Relaxed structures from a DFT study of Ti at the coherent interface of Ir(111) with Ru(0001)

They can include metastable forms and reference structures, such as a clean host or a free molecule. Learned potentials proposed many of the starting structures, and made any amorphous part.

A periodic cell (Ir71Ru48Ti), relaxed in r2SCAN with the first 24 atoms held:
120
Lattice="8.1561 4.7089 0 -8.1561 4.7089 0 0 0 21.8295" pbc="T T T"
Ru -1.365 2.355 18.34
Ru 1.353 2.355 18.34
Ru 4.072 2.355 18.34
Ru -5.443 4.709 18.34
Ru -2.725 4.709 18.34
Ru -0.006 4.709 18.34
Ru 2.713 4.709 18.34
Ru 5.431 4.709 18.34
Ru 8.15 4.709 18.34
Ru -1.365 7.064 18.34
Ru 1.353 7.064 18.34
Ru 4.072 7.064 18.34
Ir -0.006 1.57 20.512
Ir 2.712 1.57 20.512
Ir -4.084 3.924 20.512
Ir -1.365 3.924 20.512
Ir 1.353 3.924 20.512
Ir 4.072 3.924 20.512
Ir 6.791 3.924 20.512
Ir -2.725 6.279 20.512
Ir -0.006 6.279 20.512
Ir 2.713 6.279 20.512
Ir 5.431 6.279 20.512
Ir 1.353 8.633 20.512
Ir 1.353 0.784 0.934
Ir -2.725 3.139 0.938
Ir -0.007 3.139 0.929
Ir 2.713 3.14 0.932
Ir 5.431 3.14 0.934
Ir -4.083 5.494 0.928
Ir -1.366 5.494 0.929
Ir 1.353 5.494 0.934
Ir 4.072 5.495 0.929
Ir 6.792 5.495 0.928
Ir -0.006 7.849 0.932
Ir 2.713 7.848 0.929
Ir -4.082 2.356 3.149
Ir -1.367 2.356 3.149
Ir 1.35 2.358 3.149
Ir -5.455 4.716 3.125
Ir -2.725 4.707 3.149
Ir 0.005 4.716 3.126
Ir 5.431 4.695 3.125
Ir 8.145 4.711 3.15
Ir -4.085 7.058 3.15
Ir -1.364 7.059 3.149
Ir 2.718 4.711 3.15
Ir 1.358 7.067 3.15
Ir -2.726 1.579 5.374
Ir -0.011 1.57 5.37
Ir 2.709 1.566 5.366
Ir -4.077 3.919 5.374
Ir -1.376 3.918 5.374
Ir 1.35 3.926 5.366
Ir 4.074 3.923 5.366
Ir 6.786 3.923 5.366
Ir -2.727 6.274 5.37
Ir -0.006 6.275 5.366
Ir 2.715 6.28 5.371
Ir 1.353 8.635 5.366
Ir -1.377 0.803 7.577
Ir 1.352 0.784 7.578
Ir -5.424 3.138 7.577
Ti -2.727 3.138 7.578
Ir -0.028 3.137 7.577
Ir 2.711 3.139 7.58
Ir 5.43 3.139 7.578
Ir -4.074 5.475 7.577
Ir -1.379 5.476 7.577
Ir 1.351 5.493 7.578
Ir 4.081 5.511 7.577
Ir -0.008 7.847 7.58
Ir -1.367 2.354 9.824
Ir 1.353 2.351 9.825
Ir 4.074 2.356 9.825
Ir -5.441 4.707 9.822
Ir -2.726 4.708 9.824
Ir -0.009 4.707 9.821
Ir 2.71 4.71 9.825
Ir 5.431 4.712 9.822
Ir 8.152 4.71 9.825
Ir -1.368 7.065 9.825
Ir 1.353 7.06 9.825
Ir 4.072 7.064 9.824
Ru -0.009 1.566 12.013
Ru 2.712 1.566 11.997
Ru -4.091 3.923 12.002
Ru -1.367 3.923 12.003
Ru 1.346 3.919 11.997
Ru 4.068 3.926 11.997
Ru 6.787 3.925 11.997
Ru -2.729 6.278 12.013
Ru -0.014 6.275 11.997
Ru 2.707 6.275 12.013
Ru 5.427 6.273 12.002
Ru 1.352 8.628 11.997
Ru -1.369 2.353 14.11
Ru 1.353 2.352 14.107
Ru 4.069 2.355 14.108
Ru -5.446 4.708 14.111
Ru -2.727 4.707 14.11
Ru -0.008 4.708 14.109
Ru 2.708 4.706 14.108
Ru 5.429 4.708 14.111
Ru 8.149 4.707 14.108
Ru -1.368 7.064 14.107
Ru 1.349 7.061 14.108
Ru 4.07 7.062 14.11
Ru -0.008 1.569 16.231
Ru 2.71 1.57 16.229
Ru -4.086 3.923 16.229
Ru -1.367 3.923 16.229
Ru 1.352 3.923 16.229
Ru 4.069 3.923 16.228
Ru 6.789 3.922 16.229
Ru -2.726 6.278 16.231
Ru -0.008 6.278 16.229
Ru 2.711 6.278 16.231
Ru 5.429 6.278 16.229
Ru 1.35 8.632 16.229

A periodic cell (Ir71Ru48Ti), relaxed in r2SCAN with the first 24 atoms held:
120
Lattice="8.1561 4.7089 0 -8.1561 4.7089 0 0 0 21.8295" pbc="T T T"
Ru -1.365 2.355 18.34
Ru 1.353 2.355 18.34
Ru 4.072 2.355 18.34
Ru -5.443 4.709 18.34
Ru -2.725 4.709 18.34
Ru -0.006 4.709 18.34
Ru 2.713 4.709 18.34
Ru 5.431 4.709 18.34
Ru 8.15 4.709 18.34
Ru -1.365 7.064 18.34
Ru 1.353 7.064 18.34
Ru 4.072 7.064 18.34
Ir -0.006 1.57 20.512
Ir 2.712 1.57 20.512
Ir -4.084 3.924 20.512
Ir -1.365 3.924 20.512
Ir 1.353 3.924 20.512
Ir 4.072 3.924 20.512
Ir 6.791 3.924 20.512
Ir -2.725 6.279 20.512
Ir -0.006 6.279 20.512
Ir 2.713 6.279 20.512
Ir 5.431 6.279 20.512
Ir 1.353 8.633 20.512
Ir 1.356 0.785 0.934
Ir -2.724 3.14 0.932
Ir -0.005 3.14 0.932
Ir 2.714 3.141 0.93
Ir 5.432 3.139 0.931
Ir -4.084 5.495 0.931
Ir -1.365 5.497 0.934
Ir 1.354 5.495 0.93
Ir 4.071 5.493 0.935
Ir 6.791 5.495 0.932
Ir -0.006 7.848 0.931
Ir 2.713 7.85 0.931
Ir -0.005 0.002 3.144
Ir 1.353 2.355 3.143
Ir 4.073 2.356 3.146
Ir -5.443 4.71 3.147
Ir -2.723 4.71 3.144
Ir -0.006 4.71 3.143
Ir 2.713 4.71 3.147
Ir 5.432 4.711 3.144
Ir -1.365 7.065 3.147
Ir 1.354 7.065 3.146
Ir 4.074 7.064 3.144
Ir -1.365 2.356 3.15
Ir -4.096 3.931 5.344
Ir 1.362 3.93 5.344
Ir -1.367 8.621 5.344
Ir -0.01 1.571 5.367
Ir 2.708 1.573 5.367
Ir -1.367 3.922 5.367
Ir 4.075 3.926 5.367
Ir -2.727 6.274 5.367
Ir -0.006 6.274 5.367
Ir 2.715 6.282 5.367
Ir 5.432 6.28 5.367
Ir 1.347 8.635 5.367
Ir -1.366 0.792 7.593
Ir 1.35 0.787 7.584
Ir -5.443 3.143 7.579
Ir -2.72 3.137 7.593
Ir -0.013 3.137 7.591
Ir 2.711 3.143 7.579
Ir 5.434 3.139 7.579
Ir -4.087 5.492 7.579
Ir -1.366 5.492 7.584
Ir 1.354 5.493 7.579
Ir 4.073 5.496 7.583
Ir -0.01 7.849 7.579
Ir -0.014 0.013 9.828
Ir -4.068 2.355 9.828
Ti -1.366 2.356 9.793
Ir 1.336 2.355 9.828
Ir 4.071 2.354 9.829
Ir -5.445 4.71 9.832
Ir -2.718 4.697 9.828
Ir -0.015 4.696 9.828
Ir 2.712 4.71 9.831
Ir 5.438 4.725 9.828
Ir -1.366 7.063 9.832
Ir 1.351 7.065 9.829
Ru -0.01 1.567 12.01
Ru 2.708 1.57 11.999
Ru -4.077 3.916 11.992
Ru -1.37 3.923 12.01
Ru 1.339 3.917 11.992
Ru 4.07 3.922 11.999
Ru 6.786 3.936 11.992
Ru -2.73 6.276 11.999
Ru -0.009 6.276 12
Ru 2.709 6.279 11.999
Ru 5.427 6.277 12.011
Ru 1.347 8.631 11.999
Ru -1.368 2.354 14.092
Ru 1.354 2.36 14.114
Ru 4.071 2.354 14.11
Ru -5.444 4.708 14.109
Ru -2.734 4.708 14.114
Ru -0.001 4.708 14.114
Ru 2.709 4.708 14.107
Ru 5.432 4.703 14.114
Ru 8.144 4.702 14.114
Ru -1.368 7.064 14.109
Ru 1.351 7.064 14.11
Ru 4.067 7.068 14.114
Ru -0.01 1.57 16.229
Ru 2.713 1.568 16.232
Ru -4.085 3.923 16.228
Ru -1.367 3.921 16.229
Ru 1.351 3.923 16.228
Ru 4.068 3.923 16.233
Ru 6.789 3.925 16.228
Ru -2.726 6.28 16.232
Ru -0.008 6.28 16.232
Ru 2.709 6.276 16.233
Ru 5.431 6.279 16.23
Ru 1.354 8.632 16.232

A slab (Ir71Ru48Ti), relaxed in r2SCAN with the first 24 atoms held:
120
Lattice="8.1561 4.7089 0 -8.1561 4.7089 0 0 0 32.53" pbc="T T F"
Ru -1.365 2.354 12.793
Ru 1.354 2.354 12.793
Ru 4.073 2.354 12.793
Ru -5.443 4.709 12.793
Ru -2.724 4.709 12.793
Ru -0.005 4.709 12.793
Ru 2.713 4.709 12.793
Ru 5.432 4.709 12.793
Ru 8.151 4.709 12.793
Ru -1.365 7.063 12.793
Ru 1.354 7.063 12.793
Ru 4.073 7.063 12.793
Ir -0.005 1.57 14.965
Ir 2.713 1.569 14.965
Ir -4.083 3.924 14.965
Ir -1.365 3.924 14.965
Ir 1.354 3.924 14.965
Ir 4.073 3.924 14.965
Ir 6.791 3.924 14.965
Ir -2.724 6.278 14.965
Ir -0.005 6.278 14.965
Ir 2.713 6.278 14.965
Ir 5.432 6.278 14.965
Ir 1.354 8.633 14.965
Ru -0.007 1.569 6.504
Ru 2.712 1.569 6.504
Ru -4.084 3.923 6.504
Ru -1.367 3.923 6.504
Ru 1.353 3.923 6.504
Ru 4.071 3.923 6.504
Ru 6.79 3.923 6.504
Ru -2.725 6.277 6.504
Ru -0.007 6.278 6.504
Ru 2.712 6.278 6.504
Ru 5.431 6.278 6.504
Ru 1.352 8.632 6.504
Ru -1.365 2.354 8.545
Ru 1.353 2.354 8.545
Ru 4.072 2.354 8.545
Ru -5.443 4.708 8.546
Ru -2.725 4.708 8.545
Ru -0.006 4.708 8.546
Ru 2.713 4.708 8.545
Ru 5.431 4.708 8.546
Ru 8.15 4.708 8.545
Ru -1.366 7.063 8.545
Ru 1.353 7.063 8.545
Ru 4.072 7.063 8.545
Ru -0.008 1.568 10.676
Ru 2.71 1.568 10.675
Ru -4.086 3.922 10.676
Ru -1.368 3.922 10.676
Ru 1.352 3.922 10.675
Ru 4.07 3.922 10.675
Ru 6.789 3.922 10.675
Ru -2.727 6.277 10.675
Ru -0.008 6.277 10.675
Ru 2.711 6.277 10.675
Ru 5.429 6.277 10.676
Ru 1.351 8.631 10.675
Ir -1.362 0.787 17.209
Ir 1.358 0.784 17.219
Ir -2.723 3.14 17.219
Ir -0.004 3.139 17.21
Ir 2.715 3.14 17.214
Ir 5.434 3.142 17.219
Ir -4.08 5.495 17.209
Ir -1.364 5.495 17.21
Ir 1.354 5.494 17.218
Ir 4.074 5.495 17.209
Ir -0.004 7.849 17.214
Ir 2.715 7.848 17.209
Ir -0.005 0.003 19.434
Ir -4.078 2.357 19.434
Ir -1.364 2.357 19.434
Ir 1.355 2.357 19.434
Ir 4.076 2.353 19.434
Ir -5.449 4.715 19.415
Ir -2.721 4.708 19.434
Ir 0.006 4.715 19.416
Ir 2.719 4.712 19.434
Ir 5.435 4.7 19.415
Ir -1.362 7.062 19.434
Ir 1.359 7.066 19.434
Ir -2.72 1.579 21.66
Ir -0.011 1.576 21.664
Ir 2.717 1.57 21.663
Ir -6.798 3.926 21.663
Ir -4.074 3.922 21.66
Ir -1.369 3.921 21.661
Ir 1.356 3.926 21.663
Ir 4.076 3.927 21.663
Ir 6.794 3.927 21.663
Ir -2.721 6.27 21.664
Ir -0.003 6.279 21.663
Ir 2.725 6.285 21.664
Ir -1.378 0.812 23.87
Ir 1.356 0.789 23.859
Ir -5.41 3.144 23.868
Ti -2.72 3.142 23.939
Ir -0.03 3.142 23.869
Ir 2.717 3.141 23.855
Ir 5.436 3.138 23.859
Ir -4.066 5.469 23.87
Ir -1.375 5.471 23.869
Ir 1.359 5.497 23.861
Ir 4.093 5.519 23.868
Ir -0.002 7.85 23.855
Ir -4.062 2.367 26.046
Ir -1.379 2.368 26.046
Ir 1.37 2.356 26.022
Ir 4.071 2.368 26.021
Ir -5.432 4.705 26.031
Ir -2.72 4.69 26.046
Ir -0.011 4.706 26.032
Ir 2.711 4.701 26.022
Ir 5.435 4.72 26.031
Ir -1.355 7.076 26.022
Ir 1.346 7.065 26.022
Ir 0.006 9.409 26.021

A slab (Ir71Ru48Ti), relaxed in r2SCAN with the first 24 atoms held:
120
Lattice="8.1561 4.7089 0 -8.1561 4.7089 0 0 0 32.53" pbc="T T F"
Ru -1.365 2.354 12.793
Ru 1.354 2.354 12.793
Ru 4.073 2.354 12.793
Ru -5.443 4.709 12.793
Ru -2.724 4.709 12.793
Ru -0.005 4.709 12.793
Ru 2.713 4.709 12.793
Ru 5.432 4.709 12.793
Ru 8.151 4.709 12.793
Ru -1.365 7.063 12.793
Ru 1.354 7.063 12.793
Ru 4.073 7.063 12.793
Ir -0.005 1.57 14.965
Ir 2.713 1.569 14.965
Ir -4.083 3.924 14.965
Ir -1.365 3.924 14.965
Ir 1.354 3.924 14.965
Ir 4.073 3.924 14.965
Ir 6.791 3.924 14.965
Ir -2.724 6.278 14.965
Ir -0.005 6.278 14.965
Ir 2.713 6.278 14.965
Ir 5.432 6.278 14.965
Ir 1.354 8.633 14.965
Ru -0.007 1.569 6.504
Ru 2.712 1.569 6.503
Ru -4.084 3.923 6.503
Ru -1.366 3.923 6.504
Ru 1.353 3.923 6.503
Ru 4.071 3.923 6.504
Ru 6.79 3.923 6.503
Ru -2.725 6.278 6.504
Ru -0.007 6.278 6.503
Ru 2.712 6.277 6.504
Ru 5.431 6.278 6.503
Ru 1.353 8.632 6.504
Ru -1.365 2.354 8.545
Ru 1.353 2.354 8.545
Ru 4.072 2.354 8.544
Ru -5.443 4.708 8.545
Ru -2.725 4.708 8.545
Ru -0.006 4.708 8.545
Ru 2.713 4.708 8.545
Ru 5.432 4.708 8.545
Ru 8.15 4.708 8.545
Ru -1.365 7.063 8.545
Ru 1.353 7.063 8.544
Ru 4.072 7.063 8.545
Ru -0.008 1.568 10.676
Ru 2.711 1.568 10.675
Ru -4.086 3.922 10.675
Ru -1.367 3.923 10.676
Ru 1.351 3.922 10.675
Ru 4.07 3.923 10.675
Ru 6.789 3.923 10.675
Ru -2.727 6.277 10.675
Ru -0.008 6.277 10.675
Ru 2.711 6.277 10.675
Ru 5.429 6.277 10.676
Ru 1.351 8.632 10.675
Ir -1.363 0.787 17.213
Ir 1.358 0.784 17.217
Ir -5.441 3.14 17.212
Ir -2.721 3.139 17.213
Ir -0.006 3.139 17.213
Ir 2.715 3.14 17.212
Ir 5.434 3.14 17.212
Ir -4.082 5.494 17.212
Ir -1.363 5.497 17.217
Ir 1.356 5.494 17.212
Ir 4.072 5.493 17.217
Ir -0.004 7.85 17.212
Ir -0.003 0.004 19.43
Ir -4.078 2.355 19.43
Ir -1.362 2.356 19.442
Ir 1.355 2.355 19.43
Ir 4.076 2.356 19.424
Ir -5.44 4.71 19.433
Ir -2.719 4.709 19.43
Ir -0.004 4.709 19.43
Ir 2.716 4.71 19.433
Ir 5.435 4.713 19.43
Ir -1.362 7.065 19.433
Ir 1.357 7.065 19.424
Ir -4.093 3.933 21.634
Ir 1.368 3.932 21.634
Ir -1.362 8.62 21.634
Ir -2.72 1.572 21.667
Ir -0.005 1.572 21.668
Ir 2.711 1.579 21.658
Ir -1.362 3.923 21.668
Ir 4.086 3.927 21.659
Ir -2.725 6.271 21.658
Ir 0.002 6.272 21.658
Ir 2.722 6.288 21.659
Ir 1.347 8.636 21.658
Ir -1.361 0.811 23.912
Ir 1.352 0.79 23.876
Ir -2.699 3.129 23.912
Ir -0.022 3.13 23.91
Ir -5.437 3.152 23.854
Ir 2.715 3.151 23.854
Ir -4.088 5.489 23.854
Ir -1.361 5.489 23.876
Ir 1.365 5.489 23.854
Ir 4.081 5.498 23.876
Ir -2.711 7.846 23.854
Ir -0.011 7.846 23.854
Ir 1.367 2.338 26.032
Ir 4.078 2.357 26.043
Ir -8.133 4.713 26.032
Ir -5.429 4.706 26.038
Ir -2.706 4.731 26.032
Ir -0.013 4.728 26.032
Ir 2.708 4.705 26.038
Ir 5.414 4.714 26.031
Ir 4.068 7.045 26.031
Ir -1.361 7.077 26.038
Ir 1.359 7.067 26.043
Ti -1.359 2.358 26.121

A slab (Ir72Ru48Ti), relaxed in r2SCAN with the first 24 atoms held:
121
Lattice="8.1561 4.7089 0 -8.1561 4.7089 0 0 0 32.53" pbc="T T F"
Ru -1.365 2.354 12.793
Ru 1.354 2.354 12.793
Ru 4.073 2.354 12.793
Ru -5.443 4.709 12.793
Ru -2.724 4.709 12.793
Ru -0.005 4.709 12.793
Ru 2.713 4.709 12.793
Ru 5.432 4.709 12.793
Ru 8.151 4.709 12.793
Ru -1.365 7.063 12.793
Ru 1.354 7.063 12.793
Ru 4.073 7.063 12.793
Ir -0.005 1.57 14.965
Ir 2.713 1.569 14.965
Ir -4.083 3.924 14.965
Ir -1.365 3.924 14.965
Ir 1.354 3.924 14.965
Ir 4.073 3.924 14.965
Ir 6.791 3.924 14.965
Ir -2.724 6.278 14.965
Ir -0.005 6.278 14.965
Ir 2.713 6.278 14.965
Ir 5.432 6.278 14.965
Ir 1.354 8.633 14.965
Ti 8.146 4.708 4.753
Ru -0.007 1.655 6.448
Ru 6.716 3.88 6.448
Ru 1.426 8.589 6.447
Ru 2.722 1.575 6.495
Ru -4.092 3.909 6.5
Ru -1.352 3.925 6.5
Ru 1.336 3.925 6.5
Ru 4.076 3.908 6.5
Ru -2.736 6.29 6.5
Ru -0.007 6.266 6.494
Ru 2.72 6.289 6.5
Ru 5.421 6.284 6.494
Ru 4.08 2.359 8.547
Ru -2.725 4.708 8.548
Ru -0.007 4.7 8.546
Ru 2.712 4.708 8.548
Ru 4.064 7.066 8.546
Ru -1.378 2.349 8.556
Ru 1.365 2.349 8.558
Ru -5.442 4.721 8.558
Ru 5.428 4.722 8.556
Ru 8.15 4.708 8.553
Ru -1.356 7.054 8.556
Ru 1.343 7.054 8.556
Ru -0.009 1.57 10.67
Ru 2.709 1.567 10.686
Ru -4.085 3.924 10.675
Ru -1.369 3.923 10.675
Ru 1.353 3.923 10.675
Ru 4.069 3.924 10.675
Ru 6.786 3.921 10.669
Ru -2.726 6.276 10.675
Ru -0.008 6.279 10.686
Ru 2.71 6.275 10.675
Ru 5.431 6.276 10.686
Ru 1.353 8.63 10.67
Ir 1.356 0.785 17.215
Ir -2.722 3.139 17.214
Ir -0.003 3.14 17.214
Ir 2.715 3.139 17.214
Ir 5.433 3.139 17.214
Ir -4.081 5.494 17.214
Ir -1.363 5.494 17.214
Ir 1.356 5.494 17.214
Ir 4.074 5.493 17.214
Ir 6.793 5.494 17.214
Ir -0.003 7.848 17.214
Ir 2.716 7.848 17.214
Ir -1.362 2.355 19.43
Ir 1.357 2.355 19.43
Ir 4.076 2.354 19.432
Ir -5.439 4.709 19.43
Ir -2.721 4.709 19.43
Ir -0.002 4.709 19.432
Ir 2.717 4.709 19.43
Ir 5.435 4.709 19.43
Ir 8.154 4.709 19.43
Ir -1.362 7.063 19.43
Ir 1.357 7.063 19.43
Ir 4.076 7.063 19.432
Ir -0.002 1.568 21.657
Ir 2.716 1.569 21.657
Ir -4.081 3.923 21.657
Ir -1.362 3.923 21.657
Ir 1.357 3.923 21.657
Ir 4.076 3.923 21.657
Ir 6.794 3.923 21.657
Ir -2.721 6.278 21.657
Ir -0.002 6.278 21.657
Ir 2.716 6.278 21.657
Ir 5.435 6.277 21.657
Ir 1.357 8.632 21.657
Ir 1.358 0.784 23.865
Ir -2.721 3.138 23.864
Ir -0.002 3.138 23.865
Ir 2.717 3.138 23.864
Ir 5.436 3.138 23.865
Ir -4.08 5.493 23.864
Ir -1.361 5.492 23.864
Ir 1.357 5.492 23.864
Ir 4.076 5.493 23.864
Ir 6.795 5.493 23.865
Ir -0.002 7.847 23.865
Ir 2.717 7.847 23.865
Ir -1.361 2.353 26.035
Ir 1.358 2.353 26.035
Ir 4.076 2.353 26.035
Ir -5.439 4.708 26.035
Ir -2.72 4.708 26.035
Ir -0.002 4.708 26.035
Ir 2.717 4.708 26.035
Ir 5.436 4.708 26.035
Ir 8.154 4.708 26.035
Ir -1.361 7.062 26.035
Ir 1.358 7.062 26.035
Ir 4.077 7.062 26.035

A slab (Ir72Ru48Ti), relaxed in r2SCAN with the first 24 atoms held:
121
Lattice="8.1561 4.7089 0 -8.1561 4.7089 0 0 0 32.53" pbc="T T F"
Ru -1.365 2.354 12.793
Ru 1.354 2.354 12.793
Ru 4.073 2.354 12.793
Ru -5.443 4.709 12.793
Ru -2.724 4.709 12.793
Ru -0.005 4.709 12.793
Ru 2.713 4.709 12.793
Ru 5.432 4.709 12.793
Ru 8.151 4.709 12.793
Ru -1.365 7.063 12.793
Ru 1.354 7.063 12.793
Ru 4.073 7.063 12.793
Ir -0.005 1.57 14.965
Ir 2.713 1.569 14.965
Ir -4.083 3.924 14.965
Ir -1.365 3.924 14.965
Ir 1.354 3.924 14.965
Ir 4.073 3.924 14.965
Ir 6.791 3.924 14.965
Ir -2.724 6.278 14.965
Ir -0.005 6.278 14.965
Ir 2.713 6.278 14.965
Ir 5.432 6.278 14.965
Ir 1.354 8.633 14.965
Ti 1.349 0.793 4.727
Ru -0.06 1.597 6.449
Ru 2.764 1.597 6.45
Ru 1.351 8.573 6.448
Ru -2.725 1.578 6.502
Ru -4.082 3.922 6.48
Ru -1.375 3.918 6.501
Ru 1.353 3.926 6.479
Ru 4.079 3.917 6.503
Ru 6.787 3.922 6.479
Ru -2.727 6.287 6.503
Ru 0.002 6.274 6.502
Ru 2.702 6.274 6.501
Ru -2.731 4.715 8.536
Ru -0.01 4.7 8.536
Ru 2.715 4.7 8.536
Ru 5.437 4.715 8.536
Ru -1.357 7.064 8.536
Ru 4.063 7.064 8.536
Ru -1.384 2.365 8.595
Ru 1.353 2.355 8.552
Ru 4.09 2.365 8.597
Ru -5.443 4.707 8.552
Ru 8.147 4.707 8.552
Ru 1.353 7.042 8.594
Ru -0.005 1.566 10.669
Ru 2.708 1.566 10.669
Ru -4.088 3.923 10.676
Ru -1.368 3.931 10.678
Ru 1.351 3.921 10.676
Ru 4.072 3.931 10.678
Ru 6.791 3.923 10.677
Ru -2.718 6.274 10.678
Ru -0.015 6.272 10.678
Ru 2.718 6.272 10.678
Ru 5.421 6.274 10.678
Ru 1.351 8.635 10.669
Ir 1.356 0.784 17.215
Ir -2.722 3.138 17.214
Ir -0.003 3.138 17.214
Ir 2.715 3.138 17.214
Ir 5.433 3.138 17.214
Ir -4.082 5.492 17.214
Ir -1.363 5.493 17.214
Ir 1.356 5.494 17.214
Ir 4.075 5.493 17.214
Ir 6.794 5.492 17.214
Ir -0.004 7.848 17.214
Ir 2.715 7.847 17.214
Ir -1.362 2.353 19.429
Ir 1.357 2.353 19.43
Ir 4.077 2.353 19.429
Ir -5.439 4.707 19.43
Ir -2.721 4.707 19.43
Ir -0.002 4.707 19.43
Ir 2.717 4.707 19.43
Ir 5.435 4.707 19.43
Ir 8.154 4.707 19.43
Ir -1.361 7.062 19.43
Ir 1.357 7.061 19.429
Ir 4.076 7.062 19.43
Ir -0.002 1.566 21.656
Ir -4.08 3.921 21.657
Ir -1.361 3.921 21.657
Ir 1.357 3.92 21.657
Ir 4.076 3.921 21.657
Ir -5.44 6.275 21.656
Ir -2.721 6.275 21.657
Ir -0.002 6.275 21.657
Ir 2.716 6.276 21.657
Ir 5.435 6.275 21.657
Ir -1.361 8.63 21.657
Ir 1.357 8.63 21.656
Ir -2.721 3.135 23.864
Ir -0.002 3.135 23.864
Ir 2.717 3.135 23.864
Ir -6.798 5.49 23.865
Ir -4.08 5.49 23.864
Ir -1.361 5.49 23.864
Ir 1.358 5.489 23.864
Ir 4.076 5.49 23.864
Ir 6.795 5.49 23.864
Ir -2.72 7.844 23.864
Ir -0.002 7.844 23.864
Ir 2.717 7.844 23.864
Ir -1.361 2.35 26.035
Ir 1.358 2.351 26.034
Ir -5.439 4.705 26.034
Ir -2.72 4.705 26.035
Ir -0.002 4.705 26.035
Ir 2.717 4.705 26.035
Ir 5.436 4.705 26.035
Ir -4.079 7.059 26.035
Ir -1.361 7.059 26.035
Ir 1.358 7.059 26.035
Ir 4.077 7.059 26.035
Ir -0.002 9.414 26.034
